BeHg₃TeS₃ in R3m, -1.6% [1-100] uniaxial strain
functional: DFT (LDA)
mean atomic volume: 23.2 Å³/atom

Sn5GeSi3C in Cm, at 0.5 GPa
functional: DFT-PBEsol
mean atomic volume: 24.4 Å³/atom